TASK on r²SCAN+rVV10 geometries predicts that (0001)-oriented wurtzite-type Al0.86B0.14N between N-terminated WN(0001) electrodes at zero bias (8 cation planes thick, ordered alloy with zigzag chains of the rarer cation, NiAs-type WN strained to fit the film, abrupt single-domain model) (remark: the same calculation in r2SCAN+rVV10 missed its lab check; the electrode is strained by up to 5.5%; an electrode reconstructed; includes any change in the interface's bonding) has a Φn(P away from electrode) − Φn(P toward electrode) of -0.61 eV.

r²SCAN+rVV10 predicts that a short-circuited W(110)/Hf0.5Zr0.5O2(001)/W(110) capacitor with a polar Pca2_1 film (8 cation planes thick, ordered alloy, bcc W strained to fit the film, abrupt single-domain model, polarization counted from cubic fluorite, with La in place of all the outermost cations and 1/2 O removed for each outermost cation at its top interface, at the bottom electrode) (remark: this method missed its lab check; includes any change in the interface's bonding) has a Φn(P away from electrode) − Φn(P toward electrode) of -0.50 eV and a λ_eff of -0.042 Å.

TASK on r²SCAN+rVV10 geometries predicts that a wurtzite Al0.67Sc0.33N(0001) capacitor with short-circuited Mo(110) electrodes (8 cation planes thick, ordered alloy with zigzag chains of the rarer cation, bcc Mo strained to fit the film, abrupt single-domain model, with Ru in place of the metal of the electrode's first plane at its top interface, at the top electrode) (remark: the same calculation in r2SCAN+rVV10 missed its lab check; an electrode reconstructed; includes any change in the interface's bonding) has a Φn(P away from electrode) − Φn(P toward electrode) of 0.32 eV.

r²SCAN+rVV10 predicts that a slab of Pca2_1 Hf0.5Zr0.5O2(001) in contact on both sides with the Si face of short-circuited MoSi2(001) electrodes (8 cation planes thick, ordered alloy, tetragonal MoSi2 strained to fit the film, abrupt single-domain model, polarization counted from cubic fluorite) (remark: this method missed its lab check; includes any change in the interface's bonding) has a Φn(P away from electrode) − Φn(P toward electrode) of -0.96 eV and a λ_eff of -0.065 Å.

spin-polarized r²SCAN+rVV10 on geometries relaxed without spin predicts that a ferroelectric Pca2_1 Hf0.5Zr0.5O2(001) film sandwiched between Ti-terminated TiN(111) electrodes under short-circuit conditions (8 cation planes thick, ordered alloy, rock-salt TiN strained to fit the film, abrupt single-domain model, polarization counted from cubic fluorite, with 1/2 O added for each outermost cation at its top interface, at the bottom electrode) (remark: the same calculation in r2SCAN+rVV10 missed its lab check; electrons in the film probably pin an interface's barrier; includes any change in the interface's bonding) has a Φn(P away from electrode) − Φn(P toward electrode) of 0.45 eV.

LDA on r²SCAN+rVV10 geometries predicts that a wurtzite Al0.86B0.14N(0001) capacitor with short-circuited Mo(111) electrodes (8 cation planes thick, ordered alloy with zigzag chains of the rarer cation, bcc Mo strained to fit the film, abrupt single-domain model) (remark: the same calculation in r2SCAN+rVV10 missed its lab check; includes any change in the interface's bonding) has a Φn(P away from electrode) − Φn(P toward electrode) of 0.72 eV.

RPBE on r²SCAN+rVV10 geometries gives a wurtzite-phase GaN (0001) layer between two grounded N-terminated VN (111) contacts (8 cation planes thick, rock-salt VN strained to fit the film, abrupt single-domain model) (remark: the same calculation in r2SCAN+rVV10 missed its lab check; an electrode reconstructed; sensitive to spin; includes any change in the interface's bonding) a Φn(P away from electrode) − Φn(P toward electrode) of -0.26 eV.

TASK on r²SCAN+rVV10 geometries predicts that a ferroelectric Pca2_1 Hf0.5Zr0.5O2(001) film sandwiched between N-terminated HfN(111) electrodes under short-circuit conditions (8 cation planes thick, ordered alloy, rock-salt HfN strained to fit the film, abrupt single-domain model, polarization counted from cubic fluorite) (remark: the same calculation in r2SCAN+rVV10 missed its lab check; the electrode is strained by up to 5.3%; an electrode reconstructed; sensitive to spin; includes any change in the interface's bonding) has a Φn(P away from electrode) − Φn(P toward electrode) of 0.92 eV.

PBEsol on r²SCAN+rVV10 geometries gives a wurtzite Al0.67Sc0.33N(0001) capacitor with short-circuited Pd(001) electrodes (8 cation planes thick, ordered alloy with zigzag chains of the rarer cation, fcc Pd strained to fit the film, abrupt single-domain model) (remark: the same calculation in r2SCAN+rVV10 missed its lab check; the electrode is strained by up to 6.7%; an electrode reconstructed; includes any change in the interface's bonding) a Φn(P away from electrode) − Φn(P toward electrode) of 0.50 eV.

LDA on r²SCAN+rVV10 geometries gives a ferroelectric Pca2_1 HfO2(001) film sandwiched between N-terminated TaN(111) electrodes under short-circuit conditions (8 cation planes thick, rock-salt TaN strained to fit the film, abrupt single-domain model, polarization counted from cubic fluorite) (remark: the same calculation in r2SCAN+rVV10 missed its lab check; an electrode reconstructed; includes any change in the interface's bonding) a Φn(P away from electrode) − Φn(P toward electrode) of -1.89 eV.

RPBE on r²SCAN+rVV10 geometries gives a shorted capacitor of polar (Pca21) ZrO2 (001) between Ti-ended TiN(111) electrodes (8 cation planes thick, rock-salt TiN strained to fit the film, abrupt single-domain model, polarization counted from cubic fluorite, with 1/2 N added for each outermost cation at its top interface, at the bottom electrode) (remark: the same calculation in r2SCAN+rVV10 missed its lab check; a band edge is near the Fermi level in r2SCAN+rVV10, so carriers may spill into the film; electrons in the film probably pin an interface's barrier; includes any change in the interface's bonding) a Φn(P away from electrode) − Φn(P toward electrode) of 0.59 eV.

RPBE on r²SCAN+rVV10 geometries gives a shorted capacitor of polar (Pca21) HfO2 (111) between Re(0001) electrodes (6 cation planes thick, hcp Re strained to fit the film, abrupt single-domain model, polarization counted from cubic fluorite) (remark: the same calculation in r2SCAN+rVV10 missed its lab check; includes any change in the interface's bonding) a Φn(P away from electrode) − Φn(P toward electrode) of -0.18 eV.

TASK on r²SCAN+rVV10 geometries gives a wurtzite AlN(0001) capacitor with short-circuited Pt(111) electrodes (8 cation planes thick, fcc Pt strained to fit the film, abrupt single-domain model, with 1 N added for each outermost cation at its top interface, at the bottom electrode) (remark: the same calculation in r2SCAN+rVV10 missed its lab check; an electrode reconstructed; includes any change in the interface's bonding) a Φn(P away from electrode) − Φn(P toward electrode) of -0.13 eV.

PBEsol on r²SCAN+rVV10 geometries predicts that a shorted capacitor of polar (Pca21) Hf0.5Zr0.5O2 (001) between Mo(110) electrodes (8 cation planes thick, ordered alloy, bcc Mo strained to fit the film, single domain, polarization counted from cubic fluorite, with Si in place of all the outermost cations at its top interface, at the top electrode) (remark: the same calculation in r2SCAN+rVV10 missed its lab check; an interface reacted; includes any change in the interface's bonding) has a Φn(P away from electrode) − Φn(P toward electrode) of 0.69 eV.

PBEsol with a finer k-mesh on r²SCAN+rVV10 geometries gives a short-circuited Mo(110)/ZrO2(001)/Mo(110) capacitor with a polar Pca2_1 film (8 cation planes thick, bcc Mo strained to fit the film, abrupt single-domain model, polarization counted from cubic fluorite, with 1 O added for each outermost cation at its top interface, at the top electrode) (remark: the same calculation in r2SCAN+rVV10 missed its lab check; includes any change in the interface's bonding) a Φn(P away from electrode) − Φn(P toward electrode) of 0.19 eV.

PBEsol on r²SCAN+rVV10 geometries predicts that tetragonal (P4mm) PbTiO3(001) sandwiched between short-circuited Al(001) electrodes (16 cation planes thick, ending in TiO2 below and PbO above, fcc Al strained to fit the film, abrupt single-domain model, at the bottom electrode) (remark: the same calculation in r2SCAN+rVV10 missed its lab check; carriers spilled into the film in r2SCAN+rVV10, so barriers and fields reflect a pinned band edge, not the interface; an electrode reconstructed; sensitive to the k-mesh; includes any change in the interface's bonding) has a Φn(P away from electrode) − Φn(P toward electrode) of 0.35 eV.

PBEsol with a finer k-mesh on r²SCAN+rVV10 geometries gives tetragonal (P4mm) PbTiO3(001) sandwiched between short-circuited Pt(001) electrodes (17 cation planes thick, ending in PbO, fcc Pt strained to fit the film, abrupt single-domain model, with Ba in place of all the outermost cations at its top interface, at the top electrode) (remark: the same calculation in r2SCAN+rVV10 missed its lab check; carriers spilled into the film in r2SCAN+rVV10, so barriers and fields reflect a pinned band edge, not the interface; includes any change in the interface's bonding) a Φn(P away from electrode) − Φn(P toward electrode) of 1.38 eV.

PBEsol with a finer k-mesh on r²SCAN+rVV10 geometries gives a shorted capacitor of polar (Pca21) Hf0.5Zr0.5O2 (001) on Ti-ended TiN(111) and under RuAl(110) (8 cation planes thick, ordered alloy, rock-salt TiN and CsCl-type RuAl strained to fit the film, abrupt single-domain model, polarization counted from cubic fluorite, at the bottom electrode) (remark: the same calculation in r2SCAN+rVV10 missed its lab check; includes any change in the interface's bonding) a Φn(P away from electrode) − Φn(P toward electrode) of 0.55 eV.

spin-polarized r²SCAN+rVV10 on geometries relaxed without spin predicts that a ferroelectric Pca2_1 ZrO2(001) film sandwiched between Ti-terminated TiB2(0001) electrodes under short-circuit conditions (8 cation planes thick, AlB2-type TiB2 strained to fit the film, abrupt single-domain model, polarization counted from cubic fluorite) (remark: the same calculation in r2SCAN+rVV10 missed its lab check; includes any change in the interface's bonding) has a Φn(P away from electrode) − Φn(P toward electrode) of 0.32 eV.

RPBE on r²SCAN+rVV10 geometries gives a wurtzite Al0.86B0.14N(0001) capacitor with short-circuited Ir(111) electrodes (8 cation planes thick, ordered alloy with zigzag chains of the rarer cation, fcc Ir strained to fit the film, abrupt single-domain model) (remark: the same calculation in r2SCAN+rVV10 missed its lab check; includes any change in the interface's bonding) a Φn(P away from electrode) − Φn(P toward electrode) of 0.62 eV.

RPBE on r²SCAN+rVV10 geometries predicts that a wurtzite Al0.67Sc0.33N(0001) capacitor with short-circuited Pt(111) electrodes (8 cation planes thick, ordered alloy with zigzag chains of the rarer cation, fcc Pt strained to fit the film, abrupt single-domain model, with Ru in place of the metal of the electrode's first plane at its top interface, at the top electrode) (remark: the same calculation in r2SCAN+rVV10 missed its lab check; an electrode reconstructed; includes any change in the interface's bonding) has a Φn(P away from electrode) − Φn(P toward electrode) of -0.20 eV.

PBEsol on r²SCAN+rVV10 geometries gives a slab of Pca2_1 Hf0.5Zr0.5O2(001) in contact on both sides with the Co face of short-circuited CoSi2(001) electrodes (8 cation planes thick, ordered alloy, fluorite-type CoSi2 strained to fit the film, abrupt single-domain model, polarization counted from cubic fluorite) (remark: the same calculation in r2SCAN+rVV10 missed its lab check; the electrode is strained by up to 5.1%; includes any change in the interface's bonding) a Φn(P away from electrode) − Φn(P toward electrode) of -1.46 eV.

LDA on r²SCAN+rVV10 geometries predicts that a ferroelectric Pca2_1 HfO2(001) film sandwiched between Ti-terminated TiN(111) electrodes under short-circuit conditions (8 cation planes thick, rock-salt TiN strained to fit the film, abrupt single-domain model, polarization counted from cubic fluorite, with 1/2 O added and 1/2 H added for each outermost cation at its top interface, at the bottom electrode) (remark: the same calculation in r2SCAN+rVV10 missed its lab check; includes any change in the interface's bonding) has a Φn(P away from electrode) − Φn(P toward electrode) of -0.17 eV.

r²SCAN+rVV10 gives a wurtzite Al0.67Sc0.33N(0001) capacitor with short-circuited Au(001) electrodes (8 cation planes thick, ordered alloy with zigzag chains of the rarer cation, fcc Au strained to fit the film, abrupt single-domain model) (remark: this method missed its lab check; includes any change in the interface's bonding) a Φn(P away from electrode) − Φn(P toward electrode) of 0.61 eV and a λ_eff of 0.027 Å.